compound  symmetry  case  method  remark  result
aluminum antimonide AlSb  F-43m  in tension along [110], other stresses relaxed  r²SCAN  -  transverse strain ε⊥ orthogonal to [001] and the load under an applied tensile strain of 1% 0.0 %; transverse strain ε⊥ orthogonal to [001] and the load under an applied tensile strain of 2.5% -0.1 %; transverse strain ε⊥ orthogonal to [001] and the load under an applied tensile strain of 5% -0.1 %; transverse strain ε⊥ orthogonal to [001] and the load under an applied tensile strain of 7.5% -0.1 %; transverse strain ε⊥ orthogonal to [001] and the load under an applied tensile strain of 10% -0.1 %; transverse strain ε⊥ orthogonal to [001] and the load under an applied tensile strain of 12.5% -0.1 %
amorphous In-Zn mixed oxide with a molar In-to-Zn ratio of 1:1  -  Zn atom (bonded to 4 O; 2.60 Å from the defect) at interstitial H (charge -1; as a hydroxyl; nearest metals Zn at 2.6 Å, Zn at 2.6 Å, In at 2.7 Å, In at 2.7 Å and Zn at 3.0 Å)  LAK on r2SCAN geometries  such values missed their lab check; a learned potential made the glass; it may ionize in a larger cell; metals trap two of the electrons, and in HSE06 such forms are almost never as stable as charge +1; includes a lasting rearrangement of the glass  C_Q (e²qQ/h) of ⁶⁷Zn 19.8 MHz